Simulation summary

Bi$_{2}$Sn$_{3}$Sb$_{6}$ [R3m] by MACE-MPA-0 (machine-learned potential) => energy of formation 0.01 eV/atom
AlIn$_{2}$GaP$_{3}$Sb [Pm], under biaxial strain of +1.6% in the (001) plane by HSE => longest distance from P to its first shell of neighbours 2.674 Å, strain normal to the (001) plane -0.819 %